Calculated properties

According to r2SCAN+rVV10, an aluminum dopant on a silicon site (Al_Si) in tetragonal ordered PtCoSi₀.₅Ge₀.₅ (No. 99) (1 in 4) has a substitution energy of 0.06 eV.
At the MS1 level, a zirconium dopant on a niobium site (Zr_Nb) in trigonal NbS (No. 156) (1 in 18) (remark: doubtful: it includes the strain energy of another functional's geometry) shows a substitution energy of -1.46 eV.
According to DFT (PBEsol), monoclinic Mo₂WTa₂Si₃ (No. 15) has a density of states within about 0.4 eV of the Fermi level of 0.495 states/eV per atom.
According to hybrid DFT (HSE06), a cobalt dopant on a platinum site (Co_Pt) in Cr3Si-type PtMo₃ (1 in 8) has a density of states within about 0.4 eV of the Fermi level of 0.743 states/eV per atom, a spin polarisation near the Fermi level of -2.85 %, a net spin moment of the cell of 3.634 μB and a largest spin moment on one atom of 2.333 μB.
According to vdW-DF-C09, Cs2NiBr5 (I4mm) has a net moment of 0.12 μB/atom.
According to hybrid DFT (HSE06), orthorhombic Cu₂Co₄NbTi₃ (No. 38) (remark: doubtful: the cell and its end members may not have kept one structure) has an energy of mixing from Ti2Co2Cu and Nb2Co2Cu in the P4/mbm structure of -2.213 meV/atom.
At the DFT (r2SCAN) level, a neutral tellurium-on-zinc antisite (Te_Zn) (site 1 of 3) in monoclinic Zn₃Cd₃S₄Te₂ (No. 8) (36-atom cell, from the pure elements) shows a defect formation energy of 2.67 eV.
At the hybrid DFT (HSE06) level, a freestanding sheet of triclinic PtTeCl₂ (No. 2) (1 layer) shows an ionization energy of 7.58 eV.
At the DFT (LDA) level, Ga substituting for Ge in ZrCuGe (I4/mmm) (25% Ga) shows a density of states within about 0.4 eV of the Fermi level of 0.461 states/eV per atom.
According to hybrid DFT (HSE06), a neutral vacant lanthanum site (Vac_La) in cubic Pd₃LaS₄ (No. 223) (32-atom cell, from the pure elements) (remark: doubtful: it includes the strain energy of another functional's geometry) has a defect formation energy of 6.74 eV.
According to DFT (r2SCAN), a (112̄0)-oriented trigonal Al₄Cu₂Ni₃Pt surface (No. 156) (6.0 Å film) has a density of states within about 0.2 eV of the Fermi level of 0.511 states/eV per atom.
According to hybrid DFT (HSE06), As substituting for Sb (site 4 of 4) in Ga2AlPSb2 (P1) (1 in 12) has a calculated widest gap near the Fermi level of 0.929 eV and a calculated gap between filled and empty levels of 0.929 eV.
According to r2SCAN+rVV10, a sulfur dopant on a bromine site (S_Br) (site 2 of 2) in monoclinic ZrFeBr₆ (No. 12) (1 in 24) (remark: doubtful: the run may have ended in a false, metastable or unconverged electronic or spin state) has a largest spin moment on one atom of 3.608 μB.
According to WC, tetragonal In₂Hf (No. 141) has a density of states within about 0.4 eV of the Fermi level of 0.389 states/eV per atom.
According to AM05, tetragonal Cu₂BeGeTe₄ (No. 82) has a calculated gap between filled and empty levels of 0.000 eV.
According to hybrid DFT (HSE06), a neutral vacant rhodium site (Vac_Rh) (site 1 of 4) in rhombohedral Rh₈La₃Sr (No. 160) (36-atom cell) has a density of states within about 0.4 eV of the Fermi level of 0.480 states/eV per atom.
According to DFT (PBEsol), tetragonal Mo₃WTa (No. 107) has a density of states within about 0.4 eV of the Fermi level of 0.444 states/eV per atom.
According to hybrid DFT (HSE06), a sulfur dopant on a fluorine site (S_F) in tetragonal ordered Ba₀.₅Sr₀.₅AgTeF (No. 99) (1 in 8) (remark: doubtful: it includes the strain energy of another functional's geometry) has a substitution energy of 4.94 eV.
At the DFT (PBEsol) level, a (100)-oriented film of NbZr₂ (about 8 Å thick, with V for the outermost Nb) shows a density of states within about 0.2 eV of the Fermi level of 1.541 states/eV per atom.
At the HISS level, a (110)-oriented tetragonal CuRh₄Hf₅ surface (No. 123) (9.2 Å film) shows a calculated band gap of 0.00 eV.
At the HSE03+SOC level, a tungsten dopant on a niobium site (W_Nb) in monoclinic NbB₃ (No. 15) (25% W) shows a density of states within about 0.4 eV of the Fermi level of 0.224 states/eV per atom.
According to hybrid DFT (HSE06), TiTaIr2Co4 (Pmm2) has a density of states within about 0.4 eV of the Fermi level of 0.340 states/eV per atom.
According to DFT (r2SCAN), triclinic Mo₄Ta₂C₅ (No. 1) has a volume of 11.6 Å³/atom.
At the DD-RSH-CAM level, tetragonal ordered Mg₀.₂Cd₀.₄Zn₀.₄O (No. 119) shows a calculated widest gap near the Fermi level of 3.080 eV and a calculated gap between filled and empty levels of 3.080 eV.